Computed values

At the rev-vdW-DF2 level, B1 CdO shows a D_calc of 7.991 g/cm3, a mean NN distance of 2.372 Å, a cell length a of 4.744 Å and an average Cd-site bond length (2 nearest neighbors) of 2.372 Å. In experiments on it, the density is 8 g/cm³ and a = 4.695 Å (298 K). According to PBE+U, the rubidium manganese niobium oxide Rb2Mn2Nb4O13 in C2/m, #12 has a max. atomic spin moment ms of 4.600 μB.